DFT results

Compound & Symmetry & System & Theory & Result \\
\hline
Pt2 Sn1 & I4/mmm, no. 139 & (100) surface plane, film thickness 9.8 Å & HSEsol & work function 4.93 eV \\
Au1 Cu1 F5 & C2/c, no. 15 & neutral Cu monovacancy ($\mathrm{V_{Cu}}$), cell size N$_{atoms}$ = 28 & rVV10 & net spin moment of the cell 1 μB; largest spin moment on one atom 0.675 μB \\